formula & symmetry & system & functional & remark & configurational energy (Pmc21 ordering taken as zero) [meV per atom] \\
\hline
orthorhombic PtNiSi$_{2}$ & Pmn2$_{1}$ & Pm-ordered, unlike-pair fraction 100% & r2SCAN & doubtful: it includes the strain energy of another functional's geometry & 13.16 \\
orthorhombic PbSnS$_{2}$ & Pmn2$_{1}$ & - & LDA & - & 7.757 \\
triclinic ordered In$_{0.5}$Ga$_{0.5}$As$_{0.5}$P$_{0.5}$ & P1 & - & PBE & - & 15.60 \\
orthorhombic ordered HgS$_{0.5}$Se$_{0.5}$ & Pmn2$_{1}$ & - & Stillinger-Weber (force field) & - & 1.898 \\